DFT results

Task: estimate the DFT-PBE result for AuMgGe [F4̄3m].
Answer: calculated electronic band gap 0.00 eV